amorphous GaZnO_x (Ga/Zn = 5/1), Ga atom (bonded to 5 O; 3.51 Å from the defect) at interstitial H (charge -1; as H on metal; nearest metals Ga at 1.5 Å, Zn at 2.0 Å, Ga at 3.0 Å, Ga at 3.3 Å and Ga at 3.3 Å)
functional: LAK on r2SCAN geometries
remark: such values missed their lab check; a learned potential made the glass; usually not the lowest form at this charge; includes a lasting rearrangement of the glass
quadrupole coupling C_Q of ⁷¹Ga: 7.4 MHz